Calculated properties

DFT (PBEsol) predicts that the band of the symmetric Si-C stretch of CH3 bonded to Si (mixed with the Si-N stretch of N bonded to two C and Si; one mode per cell) at the reacting site after the step N-H* + SiMe2(NMe2)2 → N-SiMe2(NMe2)* + HNMe2 on β-Si₃N₄(0001) with 6.0 NH₂/nm² and 6.0 NH/nm² (1.5 nm² cell) (remark: not checked against measurements; the product may have lower forms) has an infrared intensity (per cell, field normal to the surface) of 1.9 km/mol.
rev-vdW-DF2 predicts that the band of the bend of CH bonded to two C (mixed with the skeletal bend at CH bonded to two C and Hf; the 4th highest in wavenumber of 7 such; one mode per cell) at the reacting site after the step O-H* + Hf(MeCp)2Me(OMe) → O-Hf(MeCp)2(OMe)* + CH4 on hydroxylated α-Al₂O₃(0001) with a bridging OH density of 15.3 nm⁻² (1.4 nm² cell) (remark: not checked against measurements; the product may have lower forms) has an infrared intensity (per cell, field normal to the surface) of 0.0 km/mol.
rev-vdW-DF2 predicts that the band of the bend of SiH bonded to three Si (2 modes per cell) at the reacting site before the step Si-H* + HfCl4 → Si-HfCl3* + HCl on H-passivated Si(110) surface with one H bonded to each top-layer Si (1.3 nm² cell) (remark: not checked against measurements) has an infrared intensity (per cell, field normal to the surface) of 1.2 km/mol.
rev-vdW-DF2 gives the band of the O-H stretch of hydrogen-bonded OH bonded to Si (the 2nd highest in wavenumber of 3 such; one mode per cell) at the reacting site after the step O-H* + SiMe2(NMe2)2 → O-SiMe(NMe2)2* + CH4 on amorphous SiO₂ with 4.1 OH/nm² (1.5 nm² cell) (remark: not checked against measurements; one small patch, and a learned potential made the glass; the product may have lower forms) an infrared intensity (per cell, field normal to the surface) of 0.1 km/mol.
r2SCAN+rVV10 gives the band of the Ge-H stretch of GeH3 bonded to Si (one mode per cell) at the reacting site after the step GeH4(g) → GeH3* + H* (at the two atoms of one dimer (bare Si and bare Si)) on clean Si0.5Ge0.5(001)-2×1 (2.5 nm² cell) (remark: not checked against measurements; this method's intensities are noisy on Si and Ge, and weak ones by twofold or more; the product may have lower forms) an infrared intensity (per cell, field normal to the surface) of 34 km/mol.
DFT (PBEsol) gives the band of the O-H stretch of hydrogen-bonded OH bonded to two Hf (one mode per cell) at the reacting site after the step OH* + EtSH → SEt* + H2O on hydroxylated (1̄11) face of monoclinic-phase HfO₂ with singly coordinated OH at 2.3 nm⁻² and bridging OH at 2.3 nm⁻² (1.3 nm² cell) (remark: not checked against measurements; the product may have lower forms) an infrared intensity (per cell, field normal to the surface) of 25 km/mol.
DFT (PBEsol) gives the band of the Ga-O stretch of OH bonded to Ga (one mode per cell) at the reacting site after the step H2O(g) → OH* + H* (at an adatom and the nearest rest atom (bare Ga and bare Ga)) on clean GaN(0001)-2×2 with Ga adatoms (1.0 nm² cell) (remark: not checked against measurements; the product may have lower forms) an infrared intensity (per cell, field normal to the surface) of 8.5 km/mol.